We ran r2SCAN+rVV10 on polar orthorhombic (Pca21) ZrO2 with Ba on 3.12% of the cation sites and compensating vacancies on 1.56% of the O sites (mechanically free, single SQS configuration Zr31BaO63, uniform polarization flip, spacer layers turn polar and polar layers turn into spacers) and found that its volume per cation site at the transition state is 34.42 Å3 and its calculated bandgap energy (at the transition state) is 4.25 eV.